First-principles data

H abstraction from HCOOH* forming HCOO* and H* on Rh(111) functionalized with 1.3 acac per nm², 1.57 nm² cell, acac: acetylacetonate by harmonic transition-state theory on optB88-vdW//rev-vdW-DF2 (remark: the same calculation in rev-vdW-DF2 missed its lab check on clean surfaces' barriers; any barrier to entering the layer is left out) => log10(sr) at 300 °C, with sr the reactive sticking coefficient without blocking by the layer 0.0